{"compound": "G-type La2Si2O7", "method": "r2SCAN meta-GGA", "specific heat capacity at constant volume c_V (T = 298 K) [J g⁻¹ K⁻¹]": 0.431}
{"compound": "BaScS2F", "space_group": "P4/mmm", "method": "r2SCAN meta-GGA", "specific heat capacity at constant volume c_V (T = 298 K) [J g⁻¹ K⁻¹]": 0.429}
{"compound": "ZnMnCr2F8", "space_group": "C2/m", "method": "r2SCAN+U", "specific heat capacity at constant volume c_V (T = 298 K) [J g⁻¹ K⁻¹]": 0.687}
{"compound": "Ca2PbO4", "space_group": "Pbam", "method": "r2SCAN meta-GGA", "specific heat capacity at constant volume c_V (T = 298 K) [J g⁻¹ K⁻¹]": 0.411}
{"compound": "spinel MnCr2S4", "space_group": "Fd-3m", "method": "r2SCAN meta-GGA", "specific heat capacity at constant volume c_V (T = 298 K) [J g⁻¹ K⁻¹]": 0.536}
{"compound": "Ag5(PO4)Se", "space_group": "P4/nmm", "method": "r2SCAN meta-GGA", "specific heat capacity at constant volume c_V (T = 298 K) [J g⁻¹ K⁻¹]": 0.316}
{"compound": "NiS2O6F2", "space_group": "P-3", "method": "r2SCAN+U+rVV10", "specific heat capacity at constant volume c_V (T = 298 K) [J g⁻¹ K⁻¹]": 0.692}
{"compound": "AgScF4", "space_group": "P21/c", "method": "r2SCAN meta-GGA", "specific heat capacity at constant volume c_V (T = 298 K) [J g⁻¹ K⁻¹]": 0.569}
{"compound": "YInTeSe", "space_group": "R3m", "method": "r2SCAN+rVV10", "specific heat capacity at constant volume c_V (T = 298 K) [J g⁻¹ K⁻¹]": 0.237}
{"compound": "MnCrF5", "space_group": "C2/c", "method": "r2SCAN+U", "specific heat capacity at constant volume c_V (T = 298 K) [J g⁻¹ K⁻¹]": 0.719}
{"compound": "ZnPtTeO6", "space_group": "P42nm", "method": "r2SCAN meta-GGA", "specific heat capacity at constant volume c_V (T = 298 K) [J g⁻¹ K⁻¹]": 0.340}
{"compound": "ZnGa2S4", "space_group": "P-42m", "method": "r2SCAN meta-GGA", "specific heat capacity at constant volume c_V (T = 298 K) [J g⁻¹ K⁻¹]": 0.466}
{"compound": "SmCrO4", "space_group": "I4122", "method": "r2SCAN+U", "specific heat capacity at constant volume c_V (T = 298 K) [J g⁻¹ K⁻¹]": 0.424}
{"compound": "Na2CuF4", "space_group": "P21/c", "method": "r2SCAN meta-GGA", "specific heat capacity at constant volume c_V (T = 298 K) [J g⁻¹ K⁻¹]": 0.825}
{"compound": "MgCdSe2", "space_group": "P-4m2", "method": "r2SCAN+rVV10", "specific heat capacity at constant volume c_V (T = 298 K) [J g⁻¹ K⁻¹]": 0.318}
{"compound": "Ni2HfSnO6", "space_group": "R3", "method": "r2SCAN+U", "specific heat capacity at constant volume c_V (T = 298 K) [J g⁻¹ K⁻¹]": 0.377}
{"compound": "LaHICl", "space_group": "P63mc", "method": "r2SCAN+rVV10", "specific heat capacity at constant volume c_V (T = 298 K) [J g⁻¹ K⁻¹]": 0.260}
{"compound": "Lu6Ge4O17", "space_group": "P2/c", "method": "r2SCAN meta-GGA", "specific heat capacity at constant volume c_V (T = 298 K) [J g⁻¹ K⁻¹]": 0.316}
{"compound": "HfTiO4", "space_group": "P1", "method": "r2SCAN meta-GGA", "specific heat capacity at constant volume c_V (T = 298 K) [J g⁻¹ K⁻¹]": 0.386}
{"compound": "Zn4P6N12Se", "space_group": "I-43m", "method": "r2SCAN meta-GGA", "specific heat capacity at constant volume c_V (T = 298 K) [J g⁻¹ K⁻¹]": 0.495}
{"compound": "Mg2HgZnSe4", "space_group": "I-42m", "method": "r2SCAN+rVV10", "specific heat capacity at constant volume c_V (T = 298 K) [J g⁻¹ K⁻¹]": 0.297}
{"compound": "CuAuF6", "space_group": "R-3", "method": "r2SCAN meta-GGA", "specific heat capacity at constant volume c_V (T = 298 K) [J g⁻¹ K⁻¹]": 0.458}
{"compound": "pyrostilpnite (Ag3SbS3)", "method": "r2SCAN meta-GGA", "specific heat capacity at constant volume c_V (T = 298 K) [J g⁻¹ K⁻¹]": 0.304}
{"compound": "NaLiSe", "space_group": "Pnma", "method": "r2SCAN meta-GGA", "specific heat capacity at constant volume c_V (T = 298 K) [J g⁻¹ K⁻¹]": 0.629}